Q: What does HSE06 hybrid DFT give for the vacancy-H pair (V_Hf–H_i) in ferroelectric orthorhombic HfO2 (remark: the host may rearrange around v_Hf–H_i(+1); v_Hf(0) can rearrange into a lower defect; the host may rearrange around v_Hf(0); v_Hf can rearrange into a lower defect)?
A: The pair binding energy (V_Hf^0 + H_i^+ → (V_Hf-H_i)^+, energy released on pairing) is 1.37 eV.

Q: What does PBE0 give for Ca on Zr's site next to Y on Zr's site in monoclinic ZrO2 in P21/c?
A: The pair binding energy (Ca_Zr^2- + Y_Zr^- → (Ca_Zr-Y_Zr)^3-, energy released on pairing) is -0.31 eV.

Task: estimate the HSE06 hybrid DFT result for the C-vacancy pair (C_As–V_As) in cubic BAs in #216 (remark: C_As–v_As(-1) can rearrange into a lower defect; v_As(0) can rearrange into a lower defect).
Answer: pair binding energy (C_As^- + V_As^0 → (C_As-V_As)^-, energy released on pairing) 0.61 eV

Task: estimate the HSE06 hybrid DFT result for the Sc-C pair (Sc_Si–C_i) in 4H-SiC in #186.
Answer: pair binding energy (Sc_Si^- + C_i^2+ → (Sc_Si-C_i)^+, energy released on pairing) 1.69 eV, pair binding energy (Sc_Si^- + C_i^+ → (Sc_Si-C_i)^0, energy released on pairing) 1.10 eV, pair binding energy (Sc_Si^- + C_i^0 → (Sc_Si-C_i)^-, energy released on pairing) 0.62 eV and pair binding energy (Sc_Si^- + C_i^- → (Sc_Si-C_i)^2-, energy released on pairing) 0.47 eV